First-principles data

When an O atom (bonded to 2 Al at 1.71 to 1.72 Å with an angle of 137°; 5.1 Å from the defect's centre; 1.5 Å into the amorphous Al2O3 from the interface at the N face (000-1) of Al0.25Ga0.75N) at an O vacancy (charge 0; 1.1 Å into the amorphous Al2O3 from the interface at the N face (000-1) of Al0.25Ga0.75N) in a stack of Al2O3 on (0001)-oriented Al0.25Ga0.75N is calculated with PBEsol ΔSCF on HSE06 geometries (remark: atoms' shifts narrowly missed their lab check; one small model of the interface; the glass has partly ordered; atoms move off their sites), the O 1s binding energy shift relative to the average inside the defect-free amorphous Al2O3 is -1.23 eV, the O 1s initial-state shift with respect to the average binding energy in the interior of the amorphous Al2O3 without the defect is -1.01 eV and the final-state shift ΔEFS(O 1s) vs. the mean line inside a-Al2O3 without the defect is -0.22 eV. We ran HSE06 ΔSCF on r2SCAN geometries on a defect pair of O-site Cl and O-site Cl in α-aluminum oxide (charge 0, atom: O with 3 Al at 1.78 to 1.91 Å, 2.2 Å from the defect) (remark: such values missed their lab check) and found that its O 1s XPS chemical shift relative to the defect-free host is -0.92 eV.